Simulation summary

[GGA-PBEsol] TiRhAs (space group Pnma, No. 62): density = 8.52 g/cm³, energy above competing phases = -96 meV/atom, states at Fermi level = 0.17 per eV per atom
[r²SCAN] Ba(BF4)2 (space group C2/m): computed band gap = 9.16 eV
[r2SCANh] Ca3Al2O6 (space group I4/mmm): computed least direct gap = 4.16 eV, density = 3.58 g/cm³, energy above competing phases = 42 meV/atom [measured: Ca3Al2O6 (Pa-3): density 3.04 g/cm³ (293 K)]
[r²SCAN] MnPtAl (space group P6₃/mmc, No. 194): density = 10.30 g/cm³, energy above competing phases = -15 meV/atom, cohesive energy = 4.99 eV/atom, states at Fermi level = 0.31 per eV per atom
[Meep, on r2SCAN] FeCo₈ (space group I4/mmm, No. 139): contrast of the mask's dense lines = 94.5 %, mask's difference in best focus between two pitches = 10.7 nm
[Boltzmann equation in r2SCAN+rVV10, with Li's mass set to 63.5] Li2CdSnS4 (space group Pmn21), temperature: 300, mass of: Li, mass: 63.5: share of the lattice thermal conductivity that is tunnelling between modes at 300 K by the Boltzmann equation in r2SCAN, with one element's mass changed = 2.65 %, share of the heat-carrying phonons' scattering that is by four-phonon collisions at 300 K by the Boltzmann equation in r2SCAN, with one element's mass changed = 14.4 %, free path beyond which half of the heat is carried at 300 K by the Boltzmann equation in r2SCAN, with one element's mass changed = 102.5 nm, lattice thermal conductivity along a at 300 K by the Boltzmann equation in r2SCAN, with one element's mass changed = 5.87 W/(m K), lattice thermal conductivity along b at 300 K by the Boltzmann equation in r2SCAN, with one element's mass changed = 3.37 W/(m K), lattice thermal conductivity along c at 300 K by the Boltzmann equation in r2SCAN, with one element's mass changed = 5.29 W/(m K)
[HSE06] LiCd₂InTe₄ (space group I4̄2m, No. 121): computed least direct gap = 2.00 eV
[r²SCAN] Y4GeN3 (space group P63/mmc): magnetic moment = 0.00 μB/atom
[Boltzmann equation in r2SCAN+rVV10] Sc₂GeTe₄ (space group C2/m, No. 12): share of the lattice thermal conductivity that is tunnelling between modes at 300 K by the Boltzmann equation in r2SCAN = 14.44 %, ratio of the lattice thermal conductivity in r2SCAN with dispersion forces at 300 K in the best direction to that in the worst = 1.3, lattice thermal conductivity in r2SCAN with dispersion forces at 300 K in the worst direction = 1.05 W/(m K), mean width of the phonons, as a share of their frequency, in r2SCAN with dispersion forces at 300 K = 4.2 %, mean lattice thermal conductivity at 300 K by the Boltzmann equation in r2SCAN = 1.17 W/(m K)
[r²SCAN] HfTaN (space group P4/nmm): width of the hyperbolic range of photon energy = 0.00 eV, chroma C* = 18, lightness L* = 77.5, redness a* = -1, yellowness b* = 18, least plasma energy over polarisations = 5.11 eV
[r2SCAN, with independent particles] Ac₂ZnO₂ (space group I4/mmm, No. 139): film's extinction coefficient k at 365 nm = 0.43, film's refractive index n at 365 nm = 2.28
[Boltzmann equation in the hybrid HSE06] Pd₅AgTe (space group P4/mmm, No. 123): share of the lattice thermal conductivity that is tunnelling between modes at 300 K by the Boltzmann equation in HSE06 = 8.82 %, mean width of the phonons, as a share of their frequency, in HSE06 at 300 K = 3.0 %